Calculated properties

| Compound | Symmetry | System | Theory | Transition level above valence band (+1/0) [eV] | Transition level below conduction band (+1/0) [eV] | Transition level above valence band (0/-1) [eV] | Transition level below conduction band (0/-1) [eV] |
|---|---|---|---|---|---|---|---|
| strontium calcium phosphide (SrCaP<sub>2</sub>) | P-62m | Se substitutional on P, 4h site at (1/3, 2/3, 0.31) | r2SCAN+rVV10 with HSE06 band edges | 0.10 | 1.03 | 0.47 | 0.67 |